Computed values

With SevenNet-l3i5 (machine-learned potential), we obtain for Al$_2$Ga$_4$N$_5$P (space group Cm) a bulk modulus K of 140 GPa. With DFT-r2SCAN, we obtain for NbAlF3 (space group Pm-3m) a crystallographic density D$_x$ of 3.795 g/cm3, an average distance from each atom to its closest neighbor of 2.307 Å, a cell parameter a of 4.262 Å and an average Al-site bond length (12 nearest neighbors) of 3.013 Å. Calculations on LuZnPO (space group R-3m) (+2.4% uniaxial strain along [0001]) with DFT-r2SCAN yield an average volume per atom of 16 Å^3/atom. Calculations on GaMg$_2$N (space group R$\bar{3}$m) with BEEF-vdW yield a Debye temperature derived from elastic moduli of 401.7 K. Calculations on Sc2MnZn (space group Cmmm) (spins 120° spiral) with DFT (LDA) yield a magnetic moment per atom of 0.0 Bohr magnetons per atom. Calculations on A15 RhCr$_3$ (+3% shear strain between [110] and [001]) with DFT-HSE06 yield a calculated electronic band gap of 0.0 eV. When unstrained RhCr3 (A15, Pm-3n) is measured, the band gap is 0 eV (a metal, no gap). With PET-MAD-S 1.6 (machine-learned potential), we obtain for CaMg5AlGa (space group C2/c) a bulk modulus K of 38 GPa. With LDA (VWN), we obtain for chalcopyrite-type CuPN$_2$ (-2.4% uniaxial strain along [001]) a calculated electronic band gap of 1.8 eV.